Computed values

compound  space group  case  method  remark  result  experimental value
WMo2ReS8  Cm  sheet, 2 layers  optB88-vdW  -  work function 4.3 eV  -
Cd₂HgS₂Se (010) surface  No. 44  4.2 Å thin film  HSEsol  -  E_vac − E_VBM 6.1 eV  -
chalcopyrite AgGaTe₂  -  Ag-site Hf (Hf_Ag), site fraction 1/8  r2SCAN  -  a-axis lattice constant 6.373 angstrom; cell parameter along the c axis 12.34 angstrom; average distance from the dopant site to its 4 nearest neighbors 2.763 angstrom; volumetric strain based on volume per atom 2.017 %  -
corundum-type Ga₂O₃  -  O-site Br (Br_O), site fraction 1/24  mBEEF  -  theoretical largest energy gap near the Fermi level 2.731 eV; theoretical ε(lowest unoccupied) − ε(highest occupied) 0.000 eV  undoped Ga2O3 (α, corundum, R-3c): band gap = 5.1 eV
ZrInSb₂  No. 38  Zr-site Ti (Ti_Zr), site fraction 1/6  r2SCAN  -  electronic DOS in a window of about ±0.4 eV centered on the Fermi energy 0.348 states/eV per atom  -
Ba₂CuZn  No. 194  Cu-site Fe (Fe_Cu), site fraction 1/8  r²SCAN+rVV10  doubtful  energy of substitution 1.2 eV  -
InGaSSe₂  No. 160  2D sheet, 1 layer thick  vdW-DF2  doubtful  electron affinity χ 5.2 eV  -
Ge₃Si  No. 2  neutral missing Ge atom (v_Ge) (site 2 of 6), 32-atom simulation cell  r2SCAN  -  mean outward NN displacement Δr around the defect -0.167 angstrom; maximum host-atom displacement Δr_max 0.296 angstrom  -
Zr₄Zn₂In₅  No. 10  -  PET-OMat-S (machine-learned potential)  -  arithmetic mean of the Voigt and Reuss shear moduli 47.64 GPa; E_VRH 120.7 GPa; Poisson's ratio (Hill) 0.267; polycrystalline longitudinal elastic wave velocity v_l 4.440 km/s; polycrystalline transverse sound velocity 2.504 km/s; elastic Debye temperature θ_D 299.4 K  -
Ni2AgCuIn2  P3m1  -  r2SCAN  -  electronic DOS in a window of about ±0.2 eV centered on the Fermi energy 0.464 states/eV per atom  -
AuAg2S2  I4/mmm  (101) surface, 10.8 Å film  r2SCAN  -  electronic DOS in a window of about ±0.2 eV centered on the Fermi energy 0.280 states/eV per atom  -
TaMnGe  No. 189  -  HSE06  -  theoretical bandgap energy 0.0 eV  -